Q: What does r²SCAN+rVV10 give for the etch step (*O)3Si(OH) + HF(g) + HF(g) → (*O)3SiF + HF(g) + H2O(g) (HF replacing OH, with a second HF as the proton's relay) on amorphous SiO₂ surface with 1.4 free OH/nm² (surface Si with pre-reaction bonds to O of 1.62, 1.63, 1.65 and 1.66 Å, of which the 1.62 Å one breaks, lateral cell area 1.45 nm²) (remark: not checked against measurements; one patch of a glass that a learned potential made; one site of one small amorphous model; the surface is metastable, as it has a lower form)?
A: The total adsorption energy of the two co-adsorbed reactants (negative for exothermic adsorption) is -1.46 eV, the overall reaction energy (isolated reactants to isolated products) is -0.40 eV, the energy of reaction from infinitely separated reactants to surface-bound products prior to desorption is -0.95 eV and the energy to remove the two co-adsorbed product molecules to the gas phase is 0.56 eV.

Q: What does ωB97M-V//r²SCAN+rVV10 give for the etch step (*Si)SiF3 + HF(g) + NH3(g) → *SiH + NH3(g) + SiF4(g) (HF breaking the last Si-Si back bond, with NH3 as the proton's relay; once the site has reacted with 2 HF) on Si(100) 2×1 with both atoms of every dimer bearing one H (1.18 nm² surface cell) (remark: not checked against measurements)?
A: The total adsorption energy of both molecules before reaction, negative if bound is -0.91 eV, the overall reaction energy, separated reactants to separated products is -1.46 eV, the energy change from the separated reactants to the products as adsorbed, desorption not included is -1.99 eV and the co-desorption energy of the two gaseous products is 0.53 eV.

Q: What does rev-vdW-DF2//r²SCAN+rVV10 give for the reaction N-HfCl3* + NH3 + NH3 → N-HfCl2(NH2)* + NH3·HCl (co-reactant's ligand exchange; following N-H* + HfCl4 → N-HfCl3* + HCl; the grafted Hf is bonded to one N and three NH2 of the surface) on β-Si₃N₄(0001) surface with 6.0 NH₂/nm² and 6.0 NH/nm² (1.50 nm² surface cell) (remark: not checked against measurements)?
A: The E_coads of both molecules before reaction, negative = bound is -0.90 eV and the E_rxn with the gaseous product still adsorbed, relative to the separated reactants is -0.41 eV.

Task: estimate the ωB97M-V//r²SCAN+rVV10 result for the etch step (*Ge)2(*GeH)Ge(OH) + HF(g) + H2O(g) → (*Ge)2(*GeH)GeF + H2O(g) + H2O(g) (HF replacing OH, with H2O as the proton's relay) on OH/H-terminated Ge(100)-(2×1), one OH and one H per dimer, with the OH groups all on one side of the row (at a site where one Ge atom starts bonded to O at 1.80, Ge at 2.44, Ge at 2.45, Ge at 2.51 Å, 1.28 nm² cell) (remark: not checked against measurements).
Answer: total adsorption energy of both molecules before reaction, negative if bound -1.32 eV, overall reaction energy, separated reactants to separated products -0.26 eV, energy change from the separated reactants to the products as adsorbed, desorption not included -1.18 eV and co-desorption energy of the two gaseous products 0.91 eV